Calculated properties

1. Sc12Ni6Al [Im-3, no. 204]: r²SCAN+rVV10 elongation of the equilibrium crystal shape 1, flatness of the equilibrium crystal shape 1, Wulff-shape surface energy Σγ_hkl A_hkl/ΣA_hkl 1.62 J m⁻², formation energy ΔEf for a 5 nm crystallite -0.114 eV per atom, Wulff crystal sphericity 0.98, area fraction of {100} facets in the Wulff shape 16.5 %